{"formula": "reaction Ir(C2H4)2(Cp)* → Ir(C2H4)(Cp)* + C2H4* on Ir(211) precovered with 5.5 H per nm²", "case": "slab area 1.82 × 10⁻¹⁴ cm² per cell", "xc": "RPBE//rev-vdW-DF2", "remark": "an adsorbate's ring lies on the surface, and has nearly left its metal", "activation barrier from the adsorbed reactant [eV]": 0.36}
{"formula": "dissociation of [Ru(HSO4)(H2O)5]⁺ into [Ru(SO4)(H2O)5] and H⁺ in aqueous solution", "case": "ligand, in any protonation state: sulfate", "xc": "r2SCAN-D4/SMD//B3LYP-D4 with no outer waters and a literature proton hydration energy", "remark": "the same calculation in ωB97M-V/SMD missed its lab check; the method's mean absolute error on like measurements is 4.0 log units; a structure keeps a stray imaginary mode", "pKa at 25 °C": -3.3}
{"formula": "amorphous In-Ga-Zn oxide (In:Ga:Zn = 1:3:6)", "case": "O atom (bonded to 1 In, 1 Ga and 2 Zn at 1.94 to 2.20 Å), defect-free, quenched sample 8", "xc": "r2SCAN with semicore states", "remark": "such values missed their lab check; a learned potential made the glass", "quadrupole coupling C_Q of ¹⁷O [MHz]": 1.98}
{"formula": "α-cristobalite SiO2(101) with 4.9 single silanols per nm²", "case": "band of the O-H stretch of weakly hydrogen-bonded OH bonded to Si (the higher in wavenumber of 2 such; 3 modes per cell) at the reacting site before the step O-H* + MoCl5 → O-MoCl4* + HCl, 1.6 nm² cell", "xc": "rev-vdW-DF2", "remark": "not checked against measurements", "infrared intensity (per cell, field normal to the surface) [km/mol]": 8.3}
{"formula": "excess Mo atom in non-crystalline MgAl2O4", "case": "net charge +2, Fermi energy at midgap, cell average over ground-state sites", "xc": "r²SCAN", "remark": "not checked against measurements; a learned potential made the glass", "solution energy (against bulk Mo) [eV]": 3.33, "solution energy (against a free Mo atom) [eV]": -2.28}
{"formula": "Y2Si2O7 (amorphous)", "case": "one H2 molecule, at one cell's bottleneck, in a ring of 3 Y, 2 Si and 5 O atoms, centred 1.8 Å from the nearest atom of the undisturbed glass, closest contact H to O 1.93 Å", "xc": "r2SCAN on r2SCAN+rVV10 geometries", "remark": "not checked against measurements; a learned potential made the glass; bonds of the glass change", "barrier to permeation (highest point of the easiest path through the glass, relative to the free gas) [eV]": 1.53, "barrier to diffusion (highest point of the easiest path through the glass, relative to the lowest site) [eV]": 1.50}
{"formula": "the aqueous cleavage of the Si-O bond of Si(OH)2F-OSi(OH)3 (a cluster model of SiO2) by water", "case": "4 further explicit waters, in pure water, associative path", "xc": "ωB97M-V/SMD//B3LYP-D4", "remark": "this method missed its lab check", "electronic energy of the third intermediate relative to the separated reactants (adduct) [kJ/mol]": -34.9, "electronic energy of the fourth transition state relative to the separated reactants (Si-O breaks) [kJ/mol]": -27.0, "electronic energy of the product complex relative to the separated reactants [kJ/mol]": -56.3}
{"formula": "gas-phase metathesis reaction Rh(C5HF6O2)(CO)2 + Al(CH3)2Cl ⟶ RhCl(CO)2 + Al(C5HF6O2)(CH3)2", "case": "hfac: hexafluoroacetylacetonate", "xc": "ωB97M-V//ωB97X-D3(BJ)", "Eckart tunneling factor at the highest transition state (100 °C)": 1, "Eckart tunneling factor at the highest transition state (200 °C)": 1, "Eckart tunneling factor at the highest transition state (300 °C)": 1, "Eckart tunneling factor at the highest transition state (400 °C)": 1}